Formula	Symmetry	System	Theory	Remark	Result
orthorhombic dinickel silicide	Pnma	Co2Si prototype, b < a < c setting, [100] tensile loading, other stresses relaxed to zero	DFT (r2SCAN)	-	transverse strain (perpendicular to the load and to [010], at 6.6% tensile strain) -1.7 %; transverse strain (perpendicular to the load and to [010], at 6.9% tensile strain) -1.7 %; transverse strain (perpendicular to the load and to [010], at 7.2% tensile strain) -1.8 %; transverse strain (perpendicular to the load and to [010], at 7.5% tensile strain) -1.9 %; transverse strain (perpendicular to the load and to [010], at 10% tensile strain) -2.5 %
tetragonal diplatinum silicide	I4/mmm	[001] tensile deformation with full transverse and shear relaxation	DFT (r2SCAN)	past the first instability in r2SCAN	transverse strain (along [100], at 17.5% tensile strain) -4.0 %; transverse strain (along [100], at 20% tensile strain) -4.4 %; transverse strain (along [100], at 22.5% tensile strain) -4.8 %; transverse strain (along [100], at 25% tensile strain) -5.1 %; transverse strain (along [100], at 27.5% tensile strain) -5.4 %; transverse strain (along [100], at 30% tensile strain) -5.7 %
cubic yttrium oxide	Ia-3	bixbyite (Ia-3), pulled along [100], other stress components allowed to relax	DFT (r2SCAN)	past the first instability in r2SCAN	transverse strain (perpendicular to the load and to [010], at 24.4% tensile strain) 1.4 %; transverse strain (perpendicular to the load and to [010], at 25% tensile strain) 2.3 %
orthorhombic disilicon dinitride oxide	Cmc2_1	sinoite-type structure with c < b < a, uniaxial tensile loading along [100], all other stress components relaxed to zero	DFT (r2SCAN)	-	transverse strain (along [010], at 1% tensile strain) -0.3 %; transverse strain (along [010], at 2.5% tensile strain) -0.8 %; transverse strain (along [010], at 5% tensile strain) -1.6 %; transverse strain (along [010], at 7.5% tensile strain) -2.5 %; transverse strain (along [010], at 10% tensile strain) -3.4 %; transverse strain (along [010], at 12.5% tensile strain) -4.3 %
germanium	Fd-3m	ordered alloy with P on 1 of 16 Ge sites, neutral Ge15P supercell, space group R3m, uniaxial tension along [111], all other stress components relaxed	DFT (r2SCAN)	-	transverse strain (perpendicular to the load and to [1-10], at 1% tensile strain) -0.3 %; transverse strain (perpendicular to the load and to [1-10], at 2.5% tensile strain) -0.6 %; transverse strain (perpendicular to the load and to [1-10], at 5% tensile strain) -1.0 %; transverse strain (perpendicular to the load and to [1-10], at 7.5% tensile strain) -1.3 %; transverse strain (perpendicular to the load and to [1-10], at 10% tensile strain) -1.6 %; transverse strain (perpendicular to the load and to [1-10], at 12.5% tensile strain) -1.8 %
tetragonal titanium aluminide	P4/mmm	CuAu-type (L1₀), [100] tension under uniaxial stress	DFT (r2SCAN)	run without spin, though a magnetic state lies lower at the highest stress	transverse strain (along [010], at 1% tensile strain) -0.3 %; transverse strain (along [010], at 2.5% tensile strain) -0.8 %; transverse strain (along [010], at 5% tensile strain) -1.5 %; transverse strain (along [010], at 7.5% tensile strain) -2.3 %; transverse strain (along [010], at 10% tensile strain) -2.0 %; transverse strain (along [010], at 12.5% tensile strain) -1.4 %
cubic gallium antimonide	F-43m	[111] tensile deformation with full transverse and shear relaxation	DFT (r2SCAN)	-	transverse strain (along [1-10], at 1% tensile strain) -0.2 %; transverse strain (along [1-10], at 2.5% tensile strain) -0.4 %; transverse strain (along [1-10], at 5% tensile strain) -0.7 %; transverse strain (along [1-10], at 7.5% tensile strain) -1.0 %; transverse strain (along [1-10], at 10% tensile strain) -1.2 %; transverse strain (along [1-10], at 12.5% tensile strain) -1.4 %
cubic scandium nitride	Fm-3m	[110] tensile deformation with full transverse and shear relaxation	DFT (r2SCAN)	-	transverse strain (perpendicular to the load and to [001], at 1% tensile strain) -0.1 %; transverse strain (perpendicular to the load and to [001], at 2.5% tensile strain) -0.3 %; transverse strain (perpendicular to the load and to [001], at 5% tensile strain) -0.4 %
hexagonal boron nitride	P6_3mc	wurtzite-type, stretched along [10-10] with transverse and shear stresses relaxed to zero	DFT (r2SCAN)	-	transverse strain (along [-12-10], at 1% tensile strain) -0.1 %; transverse strain (along [-12-10], at 2.5% tensile strain) -0.3 %; transverse strain (along [-12-10], at 5% tensile strain) -0.5 %; transverse strain (along [-12-10], at 7.5% tensile strain) -0.7 %; transverse strain (along [-12-10], at 8.8% tensile strain) -0.8 %; transverse strain (along [-12-10], at 10% tensile strain) -0.9 %
cubic nickel disilicide	Fm-3m	CaF2-type, under uniaxial tensile stress along [100]	DFT (r2SCAN)	-	transverse strain (along [010], at 15% tensile strain) -4.7 %; transverse strain (along [010], at 17.5% tensile strain) -5.3 %; transverse strain (along [010], at 20% tensile strain) -5.9 %; transverse strain (along [010], at 22.5% tensile strain) -6.4 %; transverse strain (along [010], at 25% tensile strain) -6.9 %; transverse strain (along [010], at 27.5% tensile strain) -7.4 %
cubic trinickel aluminide	Pm-3m	L1_2 structure, uniaxial tension along [111], all other stress components relaxed	DFT (PBEsol)	past the first instability in PBEsol	transverse strain (perpendicular to the load and to [1-10], at 27.5% tensile strain) -2.9 %; transverse strain (perpendicular to the load and to [1-10], at 30% tensile strain) -3.0 %
rhombohedral antimony telluride	R-3m	tetradymite structure, stretched along [2-1-10] under uniaxial stress	r²SCAN+rVV10	past the first instability in r2SCAN+rVV10	transverse strain (along [01-10], at 7.5% tensile strain) -1.9 %; transverse strain (along [01-10], at 10% tensile strain) -2.7 %; transverse strain (along [01-10], at 12.5% tensile strain) -3.8 %; transverse strain (along [01-10], at 13.8% tensile strain) -4.6 %; transverse strain (along [01-10], at 15% tensile strain) -5.3 %; transverse strain (along [01-10], at 17.5% tensile strain) -6.5 %
tetragonal pentatungsten trisilicide	I4/mcm	W5Si3 structure, under uniaxial tensile stress along [100]	DFT (r2SCAN)	-	transverse strain (perpendicular to the load and to [010], at 15% tensile strain) -3.3 %; transverse strain (perpendicular to the load and to [010], at 17.5% tensile strain) -3.7 %; transverse strain (perpendicular to the load and to [010], at 20% tensile strain) -4.0 %; transverse strain (perpendicular to the load and to [010], at 22.5% tensile strain) -4.3 %; transverse strain (perpendicular to the load and to [010], at 25% tensile strain) -4.4 %
cubic platinum dialuminide	Fm-3m	cubic fluorite, constant equitriaxial tension of 2 GPa plus stretching along [100], other σ components relaxed, Δσ and Δε taken from the equitriaxial state	DFT (r2SCAN)	-	transverse strain (along [010], at 1% tensile strain) -0.4 %; transverse strain (along [010], at 2.5% tensile strain) -0.9 %; transverse strain (along [010], at 5% tensile strain) -1.9 %; transverse strain (along [010], at 7.5% tensile strain) -2.8 %
tungsten	Im-3m	ordered alloy with Y on 1 of 16 W sites, neutral W15Y supercell, space group Pm-3m, uniaxial tension along [100], transverse stresses relaxed	DFT (r2SCAN)	-	transverse strain (along [010], at 15% tensile strain) -4.3 %; transverse strain (along [010], at 17.5% tensile strain) -5.1 %
TiN	Fm-3m	ordered alloy with Al on 1 of 8 Ti sites, neutral Ti7AlN8 cell of symmetry Fm-3m, in tension along [100], other stresses relaxed	DFT (r2SCAN)	-	transverse strain (perpendicular to the load and to [010], at 15% tensile strain) -2.2 %; transverse strain (perpendicular to the load and to [010], at 17.5% tensile strain) -2.5 %; transverse strain (perpendicular to the load and to [010], at 20% tensile strain) -2.7 %
indium phosphide	F-43m	ordered alloy with C on 1 of 8 In sites, neutral In7CP8 supercell, space group R3m, uniaxial tension along [111], all other stress components relaxed	DFT (r2SCAN)	the cell distorts with no load, and only one orientation of that was followed	transverse strain (along [1-10], at 1% tensile strain) -0.2 %; transverse strain (along [1-10], at 2.5% tensile strain) -0.6 %; transverse strain (along [1-10], at 5% tensile strain) -1.0 %; transverse strain (along [1-10], at 7.5% tensile strain) -1.4 %; transverse strain (along [1-10], at 10% tensile strain) -1.6 %; transverse strain (along [1-10], at 12.5% tensile strain) -1.9 %
hexagonal tantalum nitride	P-62m	ε polymorph, pulled along [0001] with the five other stress components held at zero	DFT (r2SCAN)	past the first instability in r2SCAN	transverse strain (along [2-1-10], at 35% tensile strain) -4.5 %; transverse strain (along [2-1-10], at 37.5% tensile strain) -4.8 %; transverse strain (along [2-1-10], at 40% tensile strain) -5.1 %
cubic strontium fluoride	Fm-3m	CaF2-type, under uniaxial tensile stress along [100]	DFT (r2SCAN)	past the first instability in r2SCAN	transverse strain (perpendicular to the load and to [010], at 17.5% tensile strain) -3.5 %; transverse strain (perpendicular to the load and to [010], at 20% tensile strain) -3.8 %; transverse strain (perpendicular to the load and to [010], at 22.5% tensile strain) -4.0 %; transverse strain (perpendicular to the load and to [010], at 25% tensile strain) -4.0 %; transverse strain (perpendicular to the load and to [010], at 27.5% tensile strain) -4.1 %; transverse strain (perpendicular to the load and to [010], at 30% tensile strain) -4.1 %
aluminum nitride	P6_3mc	ordered alloy with Te on 1 of 8 N sites, B4 parent lattice, cell formula Al8N7Te, cell symmetry P3m1, total charge 0, tensile axis [0001], uniaxial stress conditions	DFT (r2SCAN)	the structure may change to another form before the highest stress	transverse strain (perpendicular to the load and to [2-1-10], at 9.4% tensile strain) -1.2 %; transverse strain (perpendicular to the load and to [2-1-10], at 10% tensile strain) -0.8 %; transverse strain (perpendicular to the load and to [2-1-10], at 12.5% tensile strain) -1.1 %; transverse strain (perpendicular to the load and to [2-1-10], at 15% tensile strain) -1.3 %; transverse strain (perpendicular to the load and to [2-1-10], at 17.5% tensile strain) -1.5 %; transverse strain (perpendicular to the load and to [2-1-10], at 19% tensile strain) -1.6 %
cubic ruthenium	Fm-3m	pulled along [100] under a steady isostatic pressure of 4 GPa, otherwise free to deform, stress and strain zeroed after pressurization	DFT (r2SCAN)	past the first instability in r2SCAN	transverse strain (perpendicular to the load and to [010], at 7.5% tensile strain) -2.1 %; transverse strain (perpendicular to the load and to [010], at 10% tensile strain) -2.6 %; transverse strain (perpendicular to the load and to [010], at 12.5% tensile strain) -3.1 %; transverse strain (perpendicular to the load and to [010], at 15% tensile strain) -3.6 %; transverse strain (perpendicular to the load and to [010], at 17.5% tensile strain) -4.1 %; transverse strain (perpendicular to the load and to [010], at 20% tensile strain) -4.5 %
tetragonal ruthenium dioxide	P4_2/mnm	rutile-type structure, uniaxial tension along [001], other stresses relaxed	DFT (r2SCAN)	past the first instability in r2SCAN	transverse strain (along [100], at 25% tensile strain) -4.6 %
ZrN	Fm-3m	under a constant hydrostatic pressure of 4 GPa, in tension along [100], other stresses relaxed, stress and strain counted from the hydrostatic state	DFT (r2SCAN)	-	transverse strain (perpendicular to the load and to [010], at 1% tensile strain) -0.2 %; transverse strain (perpendicular to the load and to [010], at 2.5% tensile strain) -0.4 %; transverse strain (perpendicular to the load and to [010], at 5% tensile strain) -0.8 %; transverse strain (perpendicular to the load and to [010], at 7.5% tensile strain) -1.1 %
cubic iron monoaluminide	Pm-3m	[111] tensile deformation with full transverse and shear relaxation	DFT (r2SCAN)	a lower, probably false magnetic state was set aside; run without spin, though a magnetic state lies lower at the highest stress; past the first instability in r2SCAN	transverse strain (along [1-10], at 32.5% tensile strain) -6.1 %
GaAs	F-43m	ordered alloy with Sn on 1 of 8 Ga sites, neutral Ga7SnAs8 cell of symmetry F-43m, in tension along [111], other stresses relaxed	DFT (r2SCAN)	-	transverse strain (perpendicular to the load and to [1-10], at 1% tensile strain) -0.3 %; transverse strain (perpendicular to the load and to [1-10], at 2.5% tensile strain) -0.7 %; transverse strain (perpendicular to the load and to [1-10], at 5% tensile strain) -1.2 %; transverse strain (perpendicular to the load and to [1-10], at 7.5% tensile strain) -1.6 %; transverse strain (perpendicular to the load and to [1-10], at 10% tensile strain) -1.9 %; transverse strain (perpendicular to the load and to [1-10], at 12.5% tensile strain) -2.2 %
cubic niobium nitride	Fm-3m	pulled along [111] under a steady isostatic pressure of 8 GPa, otherwise free to deform, stress and strain zeroed after pressurization	DFT (r2SCAN)	in r2SCAN the structure is unstable, or nearly so, even before it's strained	transverse strain (along [1-10], at 11.2% tensile strain) -4.2 %; transverse strain (along [1-10], at 12.5% tensile strain) -4.7 %; transverse strain (along [1-10], at 15% tensile strain) -5.5 %; transverse strain (along [1-10], at 17.5% tensile strain) -6.1 %; transverse strain (along [1-10], at 20% tensile strain) -6.7 %; transverse strain (along [1-10], at 22.5% tensile strain) -7.1 %
cubic rhodium silicide	P2_13	B20 structure, loaded in tension along [110] under uniaxial stress	DFT (r2SCAN)	-	transverse strain (perpendicular to the load and to [001], at 11.1% tensile strain) -2.7 %; transverse strain (perpendicular to the load and to [001], at 11.5% tensile strain) -2.2 %; transverse strain (perpendicular to the load and to [001], at 12.5% tensile strain) -3.2 %; transverse strain (perpendicular to the load and to [001], at 12.8% tensile strain) -3.6 %; transverse strain (perpendicular to the load and to [001], at 13.1% tensile strain) -3.8 %; transverse strain (perpendicular to the load and to [001], at 13.8% tensile strain) -4.5 %
cubic hafnium nitride	Fm-3m	[110] tensile deformation with full transverse and shear relaxation	DFT (r2SCAN)	-	transverse strain (perpendicular to the load and to [001], at 15% tensile strain) -4.5 %; transverse strain (perpendicular to the load and to [001], at 17.5% tensile strain) -4.8 %
cubic boron arsenide	F-43m	pulled along [100] under a steady isostatic pressure of 4 GPa, otherwise free to deform, stress and strain zeroed after pressurization	DFT (r2SCAN)	-	transverse strain (along [010], at 1% tensile strain) -0.2 %; transverse strain (along [010], at 2.5% tensile strain) -0.5 %; transverse strain (along [010], at 5% tensile strain) -0.9 %; transverse strain (along [010], at 7.5% tensile strain) -1.2 %; transverse strain (along [010], at 10% tensile strain) -1.4 %; transverse strain (along [010], at 12.5% tensile strain) -1.6 %
molybdenum	Im-3m	ordered alloy with P on 1 of 16 Mo sites, neutral Mo15P supercell, space group Pm-3m, uniaxial tension along [100], transverse stresses relaxed	DFT (r2SCAN)	-	transverse strain (along [010], at 1% tensile strain) -0.3 %; transverse strain (along [010], at 2.5% tensile strain) -0.7 %; transverse strain (along [010], at 5% tensile strain) -1.4 %; transverse strain (along [010], at 7.5% tensile strain) -2.2 %; transverse strain (along [010], at 10% tensile strain) -2.9 %; transverse strain (along [010], at 12.5% tensile strain) -3.7 %
Si3N4	P31c	α-Si3N4-type structure, in tension along [0001], other stresses relaxed	DFT (r2SCAN)	-	transverse strain (perpendicular to the load and to [1-100], at 30% tensile strain) -6.3 %
Hf	P63/mmc	in tension along [10-10], other stresses relaxed	DFT (r2SCAN)	past the first instability in r2SCAN	transverse strain (along [-12-10], at 22.5% tensile strain) -3.3 %; transverse strain (along [-12-10], at 25% tensile strain) -3.2 %; transverse strain (along [-12-10], at 27.5% tensile strain) -3.2 %